Computed values

Q: What does non-spin-polarized r2SCAN+rVV10//rev-vdW-DF2 give for the reaction CH3C(CH2)CH2* → tmm* + H* on HfN(100) (tmm: trimethylenemethane) (remark: the same calculation in rev-vdW-DF2 missed its lab check; these minima needn't be the lowest)?
A: The E_TS − E_min, with min the local minimum just before the transition state is 1.254 eV and the transition-state energy relative to the local minimum just after it on the reaction path is 0.353 eV.

Task: estimate the non-spin-polarized r2SCAN+rVV10//rev-vdW-DF2 result for the reaction Al(CH3)2* + RuF5* → Al(CH3)2F* + RuF4* on RuAl(110) (remark: the same calculation in rev-vdW-DF2 missed its lab check; these minima needn't be the lowest).
Answer: E_TS − E_min, with min the local minimum just before the transition state 0.285 eV and transition-state energy relative to the local minimum just after it on the reaction path 1.296 eV